Computed values

1. HfRuRhGe (I-4m2): r2SCAN meta-GGA per-atom electron population of the occupied Hf(5d) states 2.9, mean energy of the filled hafnium 5d states measured from the Fermi level -3.42 eV, per-atom electron population of the occupied Ru(4d) states 7.5, mean energy of the filled ruthenium 4d states measured from the Fermi level -2.56 eV, per-atom electron population of the occupied Rh(4d) states 8.3, mean energy of the filled rhodium 4d states measured from the Fermi level -3.27 eV
2. NaEuCr2O8 (I-4m2): r2SCAN meta-GGA per-atom electron population of the occupied O(2p) states 4.7, oxygen 2p band centre (filled states only, valence band top at zero) -2.02 eV
3. FrRbO2 (C2/c): r2SCAN+rVV10 per-atom electron population of the occupied Rb(4p) states 6.0, rubidium 4p band centre (filled states only, valence band top at zero) -11.33 eV, per-atom electron population of the occupied O(2p) states 4.7, oxygen 2p band centre (filled states only, valence band top at zero) -2.59 eV
4. GeS (Cmcm): r2SCAN+rVV10 per-atom electron population of the occupied Ge(4s) states 1.8, germanium 4s band centre (filled states only, valence band top at zero) -6.87 eV, per-atom electron population of the occupied Ge(4p) states 1.9, per-atom electron population of the occupied S(3p) states 4.5, sulfur 3p band centre (filled states only, valence band top at zero) -3.56 eV
5. Rb2AlH2F3 (Cmmm): r2SCAN meta-GGA per-atom electron population of the occupied Rb(4p) states 6.0, rubidium 4p band centre (filled states only, valence band top at zero) -9.33 eV, per-atom electron population of the occupied Al(3p) states 1.0, aluminum 3p band centre (filled states only, valence band top at zero) -2.94 eV, per-atom electron population of the occupied H(1s) states 1.4, hydrogen 1s band centre (filled states only, valence band top at zero) -0.59 eV
6. Sr2MgAu3Al4 (P-4m2): r2SCAN meta-GGA per-atom electron population of the occupied Au(5d) states 9.6, mean energy of the filled gold 5d states measured from the Fermi level -5.28 eV, per-atom electron population of the occupied Al(3p) states 2.7, mean energy of the filled aluminum 3p states measured from the Fermi level -2.53 eV
7. RbCu2TaTe4 (Ama2): r2SCAN+rVV10 per-atom electron population of the occupied Te(5s) states 1.8, tellurium 5s band centre (filled states only, valence band top at zero) -11.13 eV, per-atom electron population of the occupied Te(5p) states 4.6, tellurium 5p band centre (filled states only, valence band top at zero) -2.65 eV
8. LaRhSbO6 (P312): r2SCAN meta-GGA per-atom electron population of the occupied Sb(5s) states 0.7, antimony 5s band centre (filled states only, valence band top at zero) -8.44 eV, per-atom electron population of the occupied Sb(5p) states 1.0, antimony 5p band centre (filled states only, valence band top at zero) -5.45 eV, per-atom electron population of the occupied O(2p) states 4.9, oxygen 2p band centre (filled states only, valence band top at zero) -3.40 eV